DFT results

At the PBEsol level, SnSiGe₂ (P3m1, no. 156) (under biaxial strain of +3% in the (0001) plane, other dimensions fixed) shows a density of states within about 0.2 eV of the Fermi level of 0.088 states/eV per atom, an energy relative to the unstrained cell of 19.67 meV/atom and a mean in-plane stress, positive in tension of 4.119 GPa.

According to r2SCAN, Ta₂NbWO₆ (R3, no. 146) has a density of states within about 0.2 eV of the Fermi level of 0.598 states/eV per atom.